Simulation summary

At the vdW-DF2 level, Co2Ag2Cu (#160) (remark: doubtful: it includes the strain energy of another functional's geometry) shows a formation energy of 0.5 eV/atom.